Calculated properties

silicon-doped InAs (F-43m) with a dopant concentration of 6.6×10²⁰ atoms/cm³ (3.7% of the arsenic replaced), ordered array of charge-neutral dopants, undoped lattice constants from r2SCAN+rVV10 | DFT (r2SCAN) (remark: not checked against measurements) | average linear lattice strain if the cell were allowed to relax -0.036 % | Δa/a per unit doping concentration -0.55 Å3 | calculated band gap change due to dopant-induced lattice strain alone 0.006 eV